Formula	System	Theory	Remark	Energy of mixing from Hf4Se4Te3S and Zr4Se4Te3S as such sheets [meV/atom]
Hf$_3$ZrSe$_4$Te$_3$S	two-dimensional crystal	PBE	doubtful: it includes the strain energy of another functional's geometry	-1.881